Compound, Symmetry, Case, Functional, Remark, Work function [eV]
FeNiZn2(110) slab, No. 123, film thickness 7.4 Å, vdW-DF2, -, 4.78
Y2Au2Bi, P4/mbm, "(100) surface, 3.9 Å film", MS-PBEl, -, 4.02
NbRuGe(11-20) slab, No. 187, film thickness 10.6 Å, vdW-DF-cx, -, 4.57
Sc3ZnAl3Si2, P-62m, "(10-10) surface, 17.4 Å film", r²SCAN, -, 3.34
Sc2Zr3Ni2(001) slab, No. 12, film thickness 15.0 Å, PBEsol, -, 3.07
Zr6S3Se8Cl, -, "sheet, far pair", vdW-DF-cx, doubtful, 5.08
BaCo2Si2, -, "(101) film, about 11 Å thick (on the ordered crystal's own axes), with Pb for the outermost Si", HSE06, -, 3.88
Ni2AuIn(10-10) slab, No. 183, film thickness 14.6 Å, PBEsol, -, 4.56